We ran HSE06-D3(BJ) on r²SCAN+rVV10 geometries on one N2 molecule on free-standing monolayer 1H-MoS2 with two S vacancies on opposite faces, placed as close as they can be (at the top of the permeation barrier) (remark: the gas bonds to the opening on its way, and may stay there; the molecule can also react with the sheet) and found that its calculated Γ-point band gap (79-atom sheet supercell) is 1.04 eV.
We ran HSE06-D3(BJ) on r²SCAN+rVV10 geometries on a single Se atom interacting with a perfect free-standing monolayer of 1H-WS2 (at the point of landing) and found that its calculated Γ-point band gap (81-atom sheet supercell) is 2.23 eV.
We ran r²SCAN+rVV10 on one Kr atom on free-standing monolayer h-BN with a 13-atom hole (the three rings about one B) whose 9 rim atoms each carry one H (in the van der Waals well) and found that its calculated Γ-point band gap (92-atom sheet supercell) is 5.05 eV.